Q: What does HSE give for Se at the O position (Se_O) in zirconia (Pca2₁, no. 29) (on the 4a site with 3 Zr + 1 O neighbours at a mean 2.23 Å) (remark: this charge state isn't settled)?
A: The distance from the Se atom to its nearest neighbour, Zr (charge -2) is 2.49 Å, the displacement of the Se atom from the lattice site (charge -2) is 0.45 Å, the distance from the Se atom to its nearest neighbour, Zr (charge -3) is 2.48 Å, the displacement of the Se atom from the lattice site (charge -3) is 0.41 Å, the distance from the Se atom to its nearest neighbour, Zr (charge -4) is 2.50 Å and the displacement of the Se atom from the lattice site (charge -4) is 0.46 Å.